{"compound": "In2O3 (amorphous)", "system": "In atom (neighbours O at 2.07, 2.10, 2.11, 2.22, 2.25 and 2.57 Å; nearest metal In at 3.05 Å), defect-free, quenched sample 6", "method": "HSE06 ΔSCF on r2SCAN geometries", "remark": "not checked against measurements; a learned potential made the glass", "In 3d core-level shift (CLS) from the mean In binding energy in the pristine film [eV]": -0.04}